Computed values

At the r²SCAN level, IrFeBaAs2 (No. 119) shows a formation energy of -0.68 eV per atom.

According to r²SCAN+rVV10, WZr3N6 (No. 206) has a shear modulus of 121 GPa and a Young's modulus of 311 GPa.

At the r²SCAN level, Ga3ZnON3 (No. 31) shows a density of 6.01 g/cm³, an energy above competing phases of 5 meV/atom and a cohesive energy of 4.30 eV/atom.

At the HSE06 level, Bi4PbTe7 (No. 164) shows a theoretical band gap of 0.74 eV. In the lab, it shows a band gap of 0.2 eV.

According to r²SCAN, Sb3AsSe6 (No. 146) has a volume of 34.2 Å³ per atom.

According to G0W0 from r²SCAN, Sc4N2S3 (No. 12) has a theoretical least direct gap by G0W0 with spin-orbit coupling of 2.77 eV and a theoretical excess of the least direct gap over the band gap by G0W0 with spin-orbit coupling of 0.02 eV.

At the r²SCAN level, a V3CAs(010) slab (No. 63) shows a surface energy of 1.67 J/m².

According to r²SCAN, NbGe (P213) has a mean energy of a set of vacancies of 2.63 eV.

According to r²SCAN, AuMgLi (No. 156) has a magnetic moment of 0.00 μB per atom.

According to r²SCAN, Pt8Te (No. 139) has a density of 19.50 g/cm³, an energy above competing phases of 118 meV/atom, a cohesive energy of 5.27 eV/atom and a states at Fermi level of 0.94 per eV per atom.

At the r²SCAN level, CuCdGaS3 (I-42d) shows a volume of 20.7 Å³ per atom.

According to r²SCAN, VTa2C3 (No. 12) (remark: 100% if the elements aren't told apart) has a share of the equilibrium shape on its main form of face of 67 %.

At the r²SCAN level, a Ti2Ca2BaO7(001) slab (No. 139) (another cut of the same face) shows a surface energy of 1.01 J/m².

According to r²SCAN, PuCe6O12 (No. 148) has a formation energy of -3.72 eV per atom.

At the r²SCAN level, a WC-type MoC(10-10) slab shows a surface energy of 3.09 J/m².

At the r²SCAN level, the (010) surface of Nb2VC2 (C2/m) shows a surface energy of 2.13 J/m².

According to HSE06, Cd2MgO3 (No. 164) has a complexity factor of the electrons in HSE06 of 1, an electron mass in HSE06, in the lightest direction of 0.22 mₑ, an electron mass in HSE06, in the heaviest direction of 0.24 mₑ, an assured complexity factor of the electrons in HSE06 of 1, an assured density-of-states mass of the electrons in HSE06 of 0.23 mₑ and a least vertical distance from the electrons' band to the next, near its edge, in HSE06, up to 5 eV of 3.69 eV.

According to r²SCAN, Ru2Ho3Ge3 (No. 63) has a formation energy of -0.86 eV per atom.

At the r²SCAN level, Mo12N8F (No. 8) (without spin polarization) shows a volume of 11.1 Å³ per atom.

According to HSE06+D3, a neutral sulfur monovacancy in InGeS3 (No. 162) has a change of the net moment by a vacancy of 0.00 μB.

At the r²SCAN level, a SnCo3Ti2(10-12) slab (No. 164) shows a surface energy of 2.34 J/m².

According to r²SCAN, Fe6CoAl (R3m) has a shear modulus of 84 GPa and a Young's modulus of 218 GPa.

At the HSE06 level, Ti2Sr5N6 (No. 15) shows a theoretical band gap of 2.58 eV.

According to r²SCAN, Cu2TiP (No. 141) has a shear modulus of 74 GPa and a Young's modulus of 194 GPa.